First-principles data

We ran r²SCAN on Hf3Pd4Ge2Si2 (Immm) and found that its DOS at E_F is 0.19 per eV per atom.
When La3Co13B2 (P6/mmm) is calculated with r²SCAN, the DOS at E_F is 0.93 per eV per atom.
When Ag2GaSe2S (Cc) is calculated with r²SCAN, the DOS at E_F is 0.61 per eV per atom.
We ran r²SCAN on Ni5As4 (C2/m) and found that its DOS at E_F is 0.57 per eV per atom.
We ran r²SCAN on YPdSi (Imm2) and found that its DOS at E_F is 0.35 per eV per atom.
When K3CaCe2O6 (C2/m) is calculated with r2SCAN+U, the DOS at E_F is 0.66 per eV per atom.
We ran r²SCAN on La2PdPt3Sn4 (P-4m2) and found that its DOS at E_F is 0.51 per eV per atom.
We ran r²SCAN on NdRh2P2 (P4/nmm) and found that its DOS at E_F is 0.45 per eV per atom.
When NbCo (R-3m) is calculated with r²SCAN, the DOS at E_F is 0.88 per eV per atom.
When ordered Hf0.5Zr1.5CSe (P3m1) is calculated with r²SCAN, the DOS at E_F is 0.17 per eV per atom.
When YbRh6P4 (P-6) is calculated with r²SCAN, the DOS at E_F is 0.79 per eV per atom.
When Ce3NS3 (Pnma) is calculated with r²SCAN, the DOS at E_F is 0.34 per eV per atom.
When Cr3Co2N (P4_132) is calculated with r²SCAN, the DOS at E_F is 0.46 per eV per atom.
We ran r²SCAN on Ba3Sn4Bi (I4/mcm) and found that its DOS at E_F is 0.58 per eV per atom.
We ran r²SCAN on WRhP2 (P6_3/mmc) and found that its DOS at E_F is 0.44 per eV per atom.
When Zr3MnRu2 (P4/mmm) is calculated with r²SCAN, the DOS at E_F is 0.49 per eV per atom.
We ran r²SCAN on Zr4InN2 (Cmcm) and found that its DOS at E_F is 0.36 per eV per atom.
We ran r²SCAN on Hf2ZnGa (Amm2) and found that its DOS at E_F is 0.61 per eV per atom.
When Mg2Pd2Au (C2/m) is calculated with r²SCAN, the DOS at E_F is 0.32 per eV per atom.
We ran r²SCAN on Pd2AgGa6 (C2/m) and found that its DOS at E_F is 0.31 per eV per atom.
We ran r²SCAN on Tl3AuO6 (P-1) and found that its DOS at E_F is 0.019 per eV per atom.
When Sc2Cu3Ga5 (Cmc21) is calculated with r²SCAN, the DOS at E_F is 0.36 per eV per atom.
We ran r²SCAN on ordered Ta1.5Nb1.5Ru (Immm) and found that its DOS at E_F is 0.42 per eV per atom.
When Ba2Cu3Ge5 (Ibam) is calculated with r²SCAN, the DOS at E_F is 0.31 per eV per atom.
When Y4IrPd2 (R-3m) is calculated with r²SCAN, the DOS at E_F is 0.40 per eV per atom.
We ran r²SCAN on Sc6RuSn2 (P-62m) and found that its DOS at E_F is 0.45 per eV per atom.
We ran r²SCAN on TiGa3 (I4/mmm) and found that its DOS at E_F is 0.27 per eV per atom.
When Ti2V4Al3 (C2/m) is calculated with r²SCAN, the DOS at E_F is 0.65 per eV per atom.
We ran r²SCAN on VNiAs2 (Pnma) and found that its DOS at E_F is 0.41 per eV per atom.
When Ba4Pd2Si21 (Ama2) is calculated with r²SCAN, the DOS at E_F is 0.21 per eV per atom.
When Zr6CoSi2 (P-62m) is calculated with r²SCAN, the DOS at E_F is 1.18 per eV per atom.
We ran r²SCAN on Pt7InSb2 (I4/mmm) and found that its DOS at E_F is 0.29 per eV per atom.